crystal & system & functional & remark & decadic logarithm of the rate coefficient in s⁻¹ for reaction out of the adsorbed state at 400 °C \\
\hline
a-SiO$_{2}$ slab with 4.1 surface OH per nm² & reaction O-[C2H6ClSi]* + MoCl5 → O-MoCl4* + [C2H6ClSi]Cl at a full inhibitor layer of dichlorodimethylsilane (bound by SiMe2Cl2 + H* → SiC2H6Cl* + HCl; 2.8 per nm²), less one molecule per cell,, surface cell area 1.45 nm², p = 10 Pa & transition-state theory on optB88-vdW//r2SCAN+rVV10 & not checked against measurements; from a constrained structure, not a true saddle; one patch of a glass that a learned potential made; the slab has a lower form; the true top may be higher; with estimated vibrations & 2.6 \\